- amorphous-phase InGaZnO$_{4}$, Zn atom (neighbours O at 1.94, 1.94, 2.12, 2.16 and 2.49 Å; nearest metal Zn at 2.89 Å; 4.74 Å from the defect) at an O vacancy (charge +1; the missing O was bonded to 1 In, 1 Ga and 2 Zn; nearest metals Ga at 1.9 Å, Zn at 2.2 Å, Zn at 2.3 Å, In at 2.5 Å and Zn at 3.3 Å): HSE06 on r2SCAN geometries (remark: not checked against measurements; a learned potential made the glass; it may ionize in a larger cell; the isotropic part lacks core polarization; this form is never the stable one in HSE06) isotropic value of the ⁶⁷Zn hyperfine A tensor 25.3 MHz, ⁶⁷Zn hyperfine tensor eigenvalue closest to zero 24.5 MHz, intermediate-magnitude principal value of the ⁶⁷Zn hyperfine tensor 24.9 MHz, ⁶⁷Zn HFC tensor principal value of greatest magnitude 26.7 MHz
- OH-terminated a-SiO$_{2}$ (rearranged) after substitution of Cl for 4.1 OH per nm², 1.45 nm² cell: r2SCAN+rVV10 (remark: a rebuilt layer, which a real surface needn't reach; one patch of a glass that a learned potential made) mean net atomic charge (Bader) before modification, surface Si that gains 1 added Cl neighbors 3.35 e, mean atoms-in-molecules (AIM) Bader charge after the modification for surface Si having 1 added Cl in its coordination shell 3.30 e, initial mean bond distance to back-bonded O neighbors, intact bonds, for surface Si that takes up 1 added Cl 1.627 Å, d$_{bb}$(Si–O), mean over intact back bonds, after modification, surface Si bonded to 1 added Cl 1.618 Å
- chlorine substituting for oxygen in amorphous indium zinc oxide with In:Zn = 1:5, at an O site originally bonded to Zn at 1.98 Å, Zn at 2.01 Å, In at 2.16 Å, In at 2.23 Å, Fermi level at the conduction band minimum, against ½Cl2 and ½O2: DD-PBE0 (remark: a learned potential made the glass; not checked against measurements; one site in one model) formation energy in charge state +1 1.58 eV
- (Ca, Hf)-codoped w-GaN with Ca on 8.33% and Hf on 8.33% of cation sites, stress-free, one quasi-random Ga40Ca4Hf4N48 cell: r2SCAN+rVV10 (remark: the same calculation in HSE06 missed its lab check) calculated bandgap energy (counting any defect levels) 2.06 eV
- bond scission in a free RuH(CO) molecule to form RuH and CO: r2SCAN-D4//ωB97X-D3(BJ) (remark: not checked against measurements) bond dissociation energy D_0 2.55 eV
- O vacancy near the amorphous-Al$_{2}$O$_{3}$/bixbyite-In$_{2}$O$_{3}$(001) interface, 4.7 Å into the bixbyite In2O3 from interface 1, at a site bonded to 4 In: hybrid DFT (HSE06) (remark: one site in one model) integrated spin density in charge state 0 0.00 Bohr magnetons, shortest In-In distance across the vacancy in charge state 0 3.31 Å
- substitutional nitrogen impurity (N_O) in amorphous In-Ga-Zn-O of composition In:Ga:Zn = 1:4:1, at an O site originally bonded to Ga at 1.82 Å, Ga at 1.83 Å, Zn at 2.02 Å, Fermi level at the conduction band minimum, against ½N2 and ½O2: HISS (remark: a learned potential made the glass; not checked against measurements, and a related check on crystals missed; a single hole may be bound too weakly; one site in one model) formation energy in charge state 0 4.40 eV
- SiMe3(OH) adsorbed on bare anatase TiO2(101), coverage 0.86 per nm², intact: RPBE-D3//r2SCAN+rVV10 (remark: not checked against measurements) E$_{slab}$+ads − E$_{slab}$ − E$_{ads}$,free -1.20 eV
- AlN (P63mc), ordered alloy with B on 1 of 8 Al sites, wurtzite structure, neutral Al7BN8 cell of symmetry P3m1, in shear on (10-10) along [-12-10], other stresses relaxed: DFT (r2SCAN) strain along the plane normal under 1.4% shear 0.0 %, strain along the plane normal under 3.5% shear 0.1 %, strain along the plane normal under 7% shear 0.4 %, strain along the plane normal under 8.8% shear 0.7 %, strain along the plane normal under 10.5% shear 1.0 %, strain along the plane normal under 12.1% shear 1.2 %
- monoclinic HfO$_{2}$ (P2$_{1}$/c), tungsten interstitial, charge +1, spin 1/2, about C1 symmetry, nucleus: Hf with 7 O at 2.07 to 2.31 Å and 1 W at 2.59 Å, 2.59 Å from the atom with the most spin: hybrid DFT (HSE06) spin density integrated over the atom's Voronoi cell 0.010 electrons, atomic d spin population ρ$_{d}$ (PAW sphere) 0.003 electrons
- gas-phase reaction Ge(SiCl3)Cl3 → GeCl3 + SiCl3: a collision-limit estimate on ωB97M(2)//PBE0-D3(BJ) (remark: not checked against measurements) upper limit of log10 k∞ (k∞ in s⁻¹) at 200 °C -12.5, upper limit of log10 k∞ (k∞ in s⁻¹) at 300 °C -6.8, upper limit of log10 k∞ (k∞ in s⁻¹) at 400 °C -2.8
- the aqueous conversion of [Bi(HO2)2(H2O)4]⁺ (roughly octahedral, singlet, ligand bound by 2 O, protonated at O ×2) to [Bi(HO2)2(H2O)3]⁺ (square pyramidal, singlet, ligand bound by 2 O, protonated at O ×2), balanced by liquid water; ligand, in any protonation state: peroxide: LC-ωPBE-D3(BJ)/SMD//B3LYP-D4 with no outer waters (remark: not checked against measurements) standard free energy change ΔG° at 25 °C -7.0 kJ/mol